Simulation summary

A15 Ti3Ir [Pm-3n], Fe substituting for Ir, 1 in 8; PBEsol; density of states within about 0.4 eV of the Fermi level: 1.378 states/eV per atom
thallium vanadium sulfide (Tl₃VS₄) [I-43m], point defect I(S), 1/16 substitution; PBEsol; calculated widest gap near the Fermi level: 1.640 eV; calculated gap between filled and empty levels: 0.000 eV [experimental value: undoped Tl3VS4 (cubic, I-43m): band gap = 1.76 eV (photoconductivity)]
(0001)-oriented C40 chromium disilicide surface, slab thickness = 10.5 Å; LAK (remark: doubtful: it includes the strain energy of another functional's geometry); surface energy: 1.92 J/m²
(11-20)-oriented HgCd₂S₂Se surface [P3m1], slab thickness = 4.3 Å; PBE; mean distance to the nearest neighbour: 2.507 Å; distance between the film's outermost nuclei: 2.741 Å; shortest distance between two atoms: 2.478 Å
tetragonal zirconium oxysulfide [P4/nmm]; PBE (remark: doubtful: it includes the strain energy of another functional's geometry); energy of formation: -2.49 eV per atom
boron nitride (BN) [Fmm2], 2D slab, 4 ML; rev-vdW-DF2; cleavage energy: 0.37 J/m²
ordered MoS₁.₅Se₀.₅ [Cm]; PBE+D3(BJ); lattice constant a: 25.14 Å; lattice constant b: 3.180 Å; lattice constant c: 5.503 Å; β of the conventional cell: 102.6 °
PdAu [R-3m], (11-20) surface, 7.0 Å film; LDA; calculated band gap: 0.00 eV
NbVS₄ [P-6m2], point defect Ru(Nb), 1/4 substitution; r²SCAN (remark: doubtful: it includes the strain energy of another functional's geometry); substitution energy: 0.91 eV
lithium iodate (LiIO₃) [P3], point defect Sn(I), 1/6 substitution; SCAN (remark: doubtful: it includes the strain energy of another functional's geometry); substitution energy: -0.21 eV
Ca2CrMoO8 [I-4m2]; r²SCAN (remark: doubtful); energy of mixing from CaCrO4 and CaMoO4 in the I41/amd structure: -0.405 meV/atom
(110)-oriented Ni₂Mn surface [I4/mmm], slab thickness = 5.6 Å; PBE (remark: doubtful); density of states within about 0.2 eV of the Fermi level: 1.041 states/eV per atom; spin polarisation near the Fermi level: -30.94 %
(010)-oriented ordered W₀.₅Mo₀.₅Ge₀.₅Si₁.₅ surface [Amm2], slab thickness = 6.9 Å; PBE; mean distance to the nearest neighbour: 2.554 Å; distance between the film's outermost nuclei: 5.110 Å; shortest distance between two atoms: 2.486 Å
(111)-oriented Ga₃Lu surface [Pm-3m], slab thickness = 12.2 Å; WC (remark: doubtful: it includes the strain energy of another functional's geometry); surface energy: 1.10 J/m²
Ti₂FeMnO₆ [R3], point defect Sn(Ti) (site 2 of 2), 1/8 substitution; PBEsol (remark: not the ground state); density of states within about 0.4 eV of the Fermi level: 0.416 states/eV per atom; spin polarisation near the Fermi level: -63.62 %; net spin moment of the cell: 36 μB; largest spin moment on one atom: 3.828 μB
(110)-oriented PtCs₂H₃F₃ surface [Fmm2], slab thickness = 6.2 Å; r²SCAN; surface energy: 0.17 J/m²
ZrTi2N3 [I4/mmm], neutral H interstitial, 30-atom cell, from the pure elements; MACE-MPA-0 (machine-learned potential); defect formation energy: 1.24 eV
(10-10)-oriented wurtzite indium(III) nitride surface, slab thickness = 6.2 Å; r²SCAN; electron affinity: 4.48 eV [experimental value: InN (P63mc): electron affinity = 5.8 eV]
(10-11)-oriented AlAg surface [R-3m], slab thickness = 10.2 Å; r²SCAN (remark: doubtful: it includes the strain energy of another functional's geometry); surface energy: 0.91 J/m²
stishovite (silicon dioxide) [P4₂/mnm], point defect B(Si), 1/8 substitution; PBEsol; substitution energy: 5.14 eV
InGa2Al3P6 [Pm], Ge substituting for Ga (site 2 of 2), 1 in 4; PBEsol; lattice constant a: 5.494 Å; lattice constant b: 3.944 Å; lattice constant c: 11.72 Å; mean distance from the doped site to its 4 nearest neighbours: 2.413 Å; change in volume per atom: 0.392 %
(110)-oriented cubic lithium sulphide surface, slab thickness = 8.1 Å; r²SCAN; ionization potential: 5.61 eV
WMoO6 [Pm]; rev-vdW-DF2; volume: 12.7 Å³ per atom
cristobalite-type BAsO4 [I-4]; PBE0@PBE; calculated widest gap near the Fermi level: 7.287 eV; calculated gap between filled and empty levels: 7.287 eV